First-principles data

Compound & Space group & System & experimental value & Theory & Remark & Result \\
\hline
Ga$_2$SiSe & Fdd2 & - & - & hybrid DFT (HSE06) & - & theoretical energy gap 1.79 eV \\
ordered NbW$_{0.25}$Mo$_{0.75}$ & I4/mmm & I4/mmm-ordered, unlike-pair fraction 50% & - & DFT (r2SCAN) & - & near-Fermi-level density of states (DOS, window half-width ≈ 0.4 eV) 0.683 states/eV per atom; total energy with respect to the P4/mmm-ordered phase 0.773 meV atom⁻¹ \\
TiTa$_2$Mo & P4/mmm & - & - & rMS-RPBEl & - & E$_{form}$ -0.05 eV/atom \\
TaNb$_2$Si$_2$ & P4/mbm & +1.6% biaxial strain parallel to (110) & - & DFT (r2SCAN) & - & strain perpendicular to the (110) plane -1.035 % \\
wurtzite CdSe & P6$_3$mc & ε_[1$\bar{1}$00] = +2.4%, uniaxial & unstrained CdSe (P63mc): band gap = 1.74 eV (300 K) & DFT (r2SCAN) & - & theoretical energy gap 1.04 eV \\
Au$_6$InSn & P$\bar{6}$m2 & - & - & DFT (LDA) & - & near-Fermi-level density of states (DOS, window half-width ≈ 0.2 eV) 0.336 states/eV per atom \\
Ru3Mo3Ni2 & P4mm & - & - & DFT (r2SCAN) & - & near-Fermi-level density of states (DOS, window half-width ≈ 0.2 eV) 0.712 states/eV per atom; arithmetic mean of the Voigt and Reuss shear moduli 126.5 GPa; polycrystalline Young's modulus (Hill) 328.2 GPa; elastic stiffness constant C$_{11}$ 373.2 GPa; elastic stiffness constant C$_{12}$ 219.1 GPa; elastic stiffness constant C$_{13}$ 210.4 GPa \\
ZnCu$_7$ & Fm$\bar{3}$m & - & - & AM05 & - & E$_{form}$ -0.05 eV/atom \\
Mn$_3$Sn & Pm$\bar{3}$n & - & Mn3Sn (phase not stated): ordered moment = 3 μB (for Mn, approximate, non-collinear 120 degree order) & DFT (r2SCAN) & not the ground state & elastic stiffness constant C$_{44}$ 42.71 GPa; maximum local spin moment 3.829 μB; Poisson's ratio (Voigt–Reuss–Hill average) 0.250; polycrystalline P-wave velocity 4.806 km s⁻¹; shear sound speed (polycrystalline) 2.775 km s⁻¹; Θ$_D$ (elastic) 357.7 K \\
TiSiC$_2$ & P6$_3$mc & ε_[11$\bar{2}$0] = -1.5%, uniaxial & - & DFT (LDA) & - & reciprocal of the direction-averaged inverse hole effective mass 1.448 m0 \\
Ba4SnCl10 & I4/m & - & - & M06-SX & - & theoretical energy gap 5.37 eV \\
TiNiCuAl & P-3m1 & on the lattice of HfNiCuAl & - & DFT (r2SCAN) & - & near-Fermi-level density of states (DOS, window half-width ≈ 0.2 eV) 0.509 states/eV per atom \\